Computed values

CoNiCuSn (Pmmm) was studied in DFT (LDA), where its volume equals 12 A^3/atom.

2H delafossite AlAuO2 was studied in DFT (PBEsol), where its E_f equals -2.0 eV per atom.

Within DFT (PBEsol), Ru3As7P5 (P1) (+1% uniaxial strain along [010]) is found to have a volume of 17 A^3/atom.

Li3PdIr2 (Cmmm) was studied in DFT (r2SCAN), where its volume equals 12 A^3/atom.

Within SevenNet-0 (machine-learned potential), CoAg2SiO4 (I-42m) is found to have a volume of 13 A^3/atom.

Within GFN1-xTB (tight binding), TiSi5C6 (R3) is found to have a min. optical phonon freq. at Γ (imag. as negative) of 187.5 cm-1.

Within DFT (r2SCAN), RbScTe2 (P63/mmc) (-0.8% biaxial strain in the (0001) plane) (remark: without LO-TO splitting) is found to have an ω_max(Γ) of 250 cm-1.

Ti3AlC (Pm-3m) was studied in WC, where its volume equals 14 A^3/atom.